DFT results

Within r2SCAN+rVV10 with HSE06 band edges, a Cmcm YSi(010)/F-43m BeS(110) stack (remark: this method failed a lab check: a barrier's change between two metals on one substrate) is found to have a Schottky barrier height for electrons of 0.76 eV and a Schottky barrier height for holes of 3.32 eV.

Within r2SCAN with HSE06 band edges, the Lu/Ga2AsP(110) contact (remark: this method failed a lab check: a barrier's change between two contacts on one III–V crystal; this method failed a lab check: a barrier's change between two nitrides or other such compounds on Si or Ge) is found to have a Schottky barrier height for electrons of 1.13 eV and a Schottky barrier height for holes of 0.68 eV.